| Crystal | Case | Method | Effective coordination number of Sr | Mean bond length of Sr [Å] | Effective coordination number of Zr | Mean bond length of Zr [Å] | Effective coordination number of O | Mean bond length of O [Å] |
|---|---|---|---|---|---|---|---|---|
| ZrO2 (polar orthorhombic Pca2₁) doped with Sr on 6.25% of the cation sublattice and charge-balanced by vacancies on 3.12% of O sites | (001) growth plane, +2% biaxial strain, disorder represented by a single quasi-random Zr30Sr2O62 supercell | r2SCAN+rVV10 | 6.3 | 2.473 | 6.3 | 2.148 | 3.2 | 2.152 |